Simulation summary

We ran DFT-PBEsol on a thin (10-10)-oriented layer of Ti2ZnN (about 13 Å thick, with Hf for the outermost Ti) and found that its density of states N(E) averaged over approximately E_F ± 0.2 eV is 0.576 states/eV per atom.